DFT results

orthorhombic Ba2Lu2Se5 in Cmc21, (021) face; r2SCAN; surface formation energy: 0.6 J/m²
orthorhombic B2GdK3O6 in Pnma; r²SCAN+U, at the ground state's structure; predicted Ce³⁺ 5d level position below the host CBM: -0.12 eV
omeiite (As2Os) in Pnnm; an optimally tuned hybrid with spin-orbit coupling; calculated bandgap energy: 0.9 eV; vs measured: optical gap = 0.9 eV (298 K, diffuse reflectance)
monoclinic RbS32Sc13Ti6 in P2/m; PBEsol; shear modulus: 14 GPa; modulus of elasticity in tension: 34 GPa
tetragonal As2SeZn4 in I-42d, (332) face; r²SCAN+rVV10; surface formation energy: 0.6 J/m²
hexagonal B2ISc2 in P63/mmc; r2SCAN; compression modulus: 103 GPa
rhombohedral MgNiO6Ti2 in R3; r²SCAN+U; net magnetic moment μ: 0.0 μB per atom
Mo4ZnSnB4 in I-42m; r2SCAN; density: 8.09 g/cc; cohesive energy of the solid: 5.57 eV/atom; DOS(EF): 0.335 per eV per atom
Ti2Nb2SiB6 in P-6m2; r2SCAN; atomic volume: 10 Å³ per atom
hexagonal AlBe3CuO5 in P63mc, (10-10) face; r²SCAN+U; E_vac − E_VBM: 4.8 eV
hexagonal Be4MoN4 in P63mc; HSE06; calculated bandgap energy: 2.2 eV
monoclinic O6Ti3V in Cc; r2SCAN; density: 4.61 g/cc; energy above the lowest-energy combination of other phases: 39 meV/atom; cohesive energy of the solid: 6.62 eV/atom
rhombohedral Li3O3Sc in R-3; r²SCAN+rVV10; enthalpy of formation: -2.7 eV/atom
hexagonal CsNb3O6 in P-62m; r2SCAN; atomic volume: 17 Å³ per atom
cubic La3Pd12S16Th in Fm-3; r2SCAN; compression modulus: 110 GPa
cubic PtAs2 (platinum diarsenide) in Pa-3; HSE06; calculated minimum vertical gap between the valence and conduction bands: 1.48 eV; calculated band gap with SOC: 0.70 eV; vs measured: band gap = 0.8 eV (thermal gap)
orthorhombic AlGeNaSe4 in I222; r²SCAN+rVV10; enthalpy of formation: -0.8 eV/atom
orthorhombic As2K2Pd in Cmcm, H at an interstitial site (H_i); r²SCAN+rVV10, against HSE06's band edges; depth of the donor charge transition level from the CBM: 0.74 eV; defect acceptor level above the valence band edge: 1.03 eV; distance of the deepest charge transition level from the closer band edge: 0.74 eV; ΔE_form(H_i, q = +1) at the VBM: 0.51 eV
Hf7Al3B20 in P6/mmm; PBEsol; shear modulus: 163 GPa; modulus of elasticity in tension: 395 GPa
orthorhombic AcC2Ni in Pmc21; r2SCAN; atomic volume: 15 Å³ per atom
tetragonal AlCuTm2 in P4/mmm; r2SCAN; compression modulus: 76 GPa
paralstonite barium calcium carbonate; r2SCAN; calculated bandgap energy: 4.8 eV
monoclinic Bi2CdO4 in P21/c; r²SCAN+rVV10; net magnetic moment μ: 0.0 μB per atom
orthorhombic BiTaO4 (bismuth orthotantalate) in Pnna, Zn replacing Bi (Zn_Bi); r²SCAN, against HSE06's band edges; depth of the donor charge transition level from the CBM: 3.78 eV; zinc acceptor ionization energy: 0.67 eV; distance of the deepest charge transition level from the closer band edge: 0.67 eV